Relaxed structures from a DFT study of the reaction Si-C + HBr → Si-Br + H-C of one molecule with one Si-C bond in amorphous silicon oxycarbide with 9% C and no H (modelled as Si42C10O64)

They can include metastable forms, forms that only their symmetry keeps from distorting, and reference structures, such as a clean host or a free molecule. Many lattices were held, and may come from another functional. Learned potentials proposed many of the starting structures, and made any amorphous part.

A cell of the film after the reaction (1 Br, 10 C, 1 H, 64 O and 42 Si atoms), relaxed in r2SCAN+rVV10:
118
Lattice="11.4653 -0.0098 0.0348 -0.0104 11.7536 -0.1837 0.0364 -0.1831 11.8966" pbc="T T T"
Si 8.181 8.565 0.1
Si 5.327 9.46 0.278
O 3.361 0.635 0.375
O 0.468 10.143 0.493
O 9.245 5.38 0.592
Si 5.592 3.91 0.69
O 1.142 3.075 0.953
Si 8.729 3.911 1.035
C 9.865 8.217 0.956
O 3.928 9.248 1.128
H 3.152 3.666 1.196
C 6.951 9.468 1.208
C 0.336 5.798 1.626
Si 10.02 6.427 1.565
C 7.892 1.122 1.733
C 4.03 3.894 1.792
O 11.181 0.487 1.931
C 7.056 4.019 1.874
O 4.105 6.766 1.925
Si 0.452 10.822 1.943
Si 3.193 0.242 1.955
Si 7.531 11.124 2.02
Si 0.224 3.892 2.051
C 9.99 3.179 2.159
O 9.12 10.767 2.178
O 4.624 11.419 2.231
O 2.005 11.027 2.286
Si 9.842 1.299 2.368
O 6.865 6.831 2.446
Si 3.756 8.278 2.416
Si 9.684 9.275 2.515
Si 6.904 8.423 2.728
O 2.949 1.564 2.801
Si 3.939 5.415 2.818
O 2.148 8.11 2.845
Si 7.019 2.425 2.856
O 11.173 9.758 3.024
Si 6.781 5.36 3.138
O 9.417 6.173 3.059
Si 1.271 6.697 3.117
Si 4.01 2.687 3.235
O 5.519 2.094 3.422
O 8.431 8.687 3.408
O 0.922 3.565 3.494
C 5.257 8.91 3.545
O 6.795 11.201 3.512
Si 5.221 10.752 3.578
O 5.274 5.138 3.683
O 10.01 1.473 4.043
Si 9.528 3.057 3.981
C 2.54 5.716 4.032
O 7.918 2.813 4.168
O 0.072 6.746 4.262
Si 10.126 5.95 4.516
O 3.298 3.195 4.641
Si 1.932 4.103 4.648
O 7.528 5.377 4.574
O 10.109 4.325 4.817
O 4.258 11.234 4.792
O 4.615 7.013 5.309
Si 5.545 8.286 5.258
Si 3.091 6.632 5.549
O 7.032 7.771 5.618
Si 7.763 6.345 5.839
O 9.368 6.63 5.767
O 2.157 7.932 5.95
O 1.12 4.258 6.066
Si 4.251 10.683 6.318
O 5.147 9.34 6.399
O 3.344 5.777 6.926
O 2.796 10.314 6.916
O 7.287 5.581 7.166
O 5.08 0.022 7.314
Si 2.06 8.906 7.277
Si 0.908 4.602 7.649
O 0.563 9.301 7.755
O 10.827 4.706 8.198
O 1.274 6.113 8.197
O 1.968 3.597 8.389
Si 2.866 6.419 8.351
O 10.27 7.486 8.388
O 2.924 8.045 8.418
Si 5.828 0.074 8.719
Si 10.72 9.008 8.732
O 9.56 10.197 8.66
O 6.666 1.45 8.767
Si 7.317 5.368 8.764
O 6.901 10.645 8.828
O 4.644 3.142 8.886
Si 10.29 6.01 9.101
O 7.059 3.882 9.306
Si 3.266 3.8 9.359
O 8.751 5.705 9.351
O 6.21 6.352 9.42
O 3.481 5.443 9.496
Si 6.042 2.687 9.606
Si 8.298 10.564 9.676
O 4.574 0.228 9.765
Br 11.492 1.796 10.271
O 11.15 9.018 10.274
O 10.922 6.134 10.598
O 2.953 2.903 10.714
O 8.326 9.277 10.654
O 8.314 0.173 10.814
O 1.379 4.694 11.017
Si 6.085 6.562 11.024
O 5.247 7.953 11.205
Si 1.441 3.09 11.282
Si 4.765 0.476 11.362
C 5.917 2.059 11.439
O 5.441 10.766 11.527
O 8.618 2.754 11.615
O 7.542 6.956 11.624
O 5.592 5.122 11.66
Si 0.656 5.965 11.675
O 1.193 7.5 11.742
Si 7.723 1.387 11.795
Si 11.426 8.594 11.784

A cell of the film after the gas was taken out (10 C, 64 O and 42 Si atoms), relaxed in r2SCAN+rVV10:
116
Lattice="11.4653 -0.0098 0.0348 -0.0104 11.7536 -0.1837 0.0364 -0.1831 11.8966" pbc="T T T"
Si 11.296 8.893 -0.06
Si 0.893 6.282 -0.027
O 1.1 7.89 0.001
Si 8.153 8.614 0.155
O 3.372 0.622 0.324
Si 5.334 9.486 0.291
Si 2.576 3.974 0.371
O 0.229 10.344 0.462
Si 5.599 3.96 0.635
O 9.283 5.439 0.565
O 1.151 3.356 0.864
Si 8.739 3.972 0.99
C 9.819 8.275 0.992
O 3.94 9.253 1.139
C 6.938 9.518 1.252
C 3.923 3.949 1.633
Si 10.01 6.487 1.575
C 7.901 1.168 1.712
C 0.296 5.902 1.708
C 7.053 4.094 1.82
Si 3.16 0.224 1.893
Si 0.191 3.98 2.039
O 4.145 6.802 1.975
Si 0.392 10.901 1.956
Si 7.515 11.185 2.046
O 11.191 0.604 2.06
C 9.965 3.256 2.16
O 9.101 10.823 2.241
O 1.974 10.996 2.197
O 4.575 11.435 2.242
Si 9.816 1.388 2.408
O 6.819 6.877 2.523
Si 3.775 8.311 2.452
Si 9.657 9.325 2.557
O 2.867 1.575 2.682
Si 6.99 2.488 2.776
Si 3.92 5.42 2.79
Si 6.89 8.472 2.769
O 2.177 8.135 2.899
O 11.163 9.798 3.034
Si 3.935 2.707 3.07
O 9.376 6.228 3.065
O 5.457 2.138 3.225
Si 6.761 5.386 3.168
Si 1.256 6.743 3.16
O 0.86 3.575 3.484
O 8.41 8.736 3.461
O 6.751 11.303 3.522
O 5.245 5.036 3.631
C 5.262 8.975 3.578
Si 5.191 10.807 3.597
Si 9.463 3.159 3.983
C 2.513 5.699 4.012
O 9.92 1.575 4.085
O 7.838 2.918 4.114
O 0.066 6.806 4.309
O 3.285 3.182 4.511
Si 10.106 6.034 4.516
Si 1.913 4.073 4.61
O 7.449 5.45 4.641
O 10.054 4.411 4.837
O 4.2 11.248 4.808
O 4.617 6.999 5.157
Si 5.513 8.3 5.276
Si 3.107 6.623 5.497
O 9.359 6.761 5.739
O 6.977 7.806 5.749
Si 7.779 6.407 5.899
O 2.179 7.924 5.913
O 1.17 4.118 6.07
Si 4.166 10.673 6.329
O 4.999 9.29 6.426
O 3.415 5.789 6.867
O 2.701 10.32 6.923
O 5.048 -0.017 7.31
O 7.534 5.62 7.274
Si 2.011 8.875 7.251
Si 0.93 4.478 7.641
O 0.493 9.194 7.722
O 1.286 6.024 8.071
O 10.869 4.561 8.232
Si 2.858 6.39 8.276
O 2.863 8.013 8.397
O 1.941 3.514 8.486
O 10.331 7.318 8.552
O 9.511 10.066 8.64
Si 5.825 0.069 8.696
O 6.654 1.451 8.722
Si 10.69 8.895 8.752
O 6.899 10.644 8.81
O 4.609 3.095 8.882
Si 7.497 5.364 8.866
Si 10.463 5.829 9.242
O 7.046 3.887 9.29
Si 3.26 3.796 9.397
O 3.488 5.436 9.415
O 6.403 6.411 9.45
Si 6.033 2.687 9.57
O 8.923 5.526 9.594
Si 8.289 10.543 9.666
O 4.588 0.225 9.757
O 11.118 8.997 10.289
O 11.395 5.798 10.613
O 8.283 9.291 10.687
O 8.333 0.181 10.779
O 3.055 3.119 10.862
Si 6.118 6.61 11.03
O 5.272 7.999 11.186
Si 4.792 0.485 11.345
C 5.941 2.076 11.411
O 5.475 10.788 11.535
O 8.661 2.776 11.59
O 5.58 5.164 11.607
O 7.53 6.987 11.734
Si 7.756 1.409 11.76
O 2.34 5.338 11.79
